{"formula": "PdZn2Al", "sg": "P63/mmc", "xc": "hybrid DFT (HSE06)", "calculated E_gap [eV]": 0.00}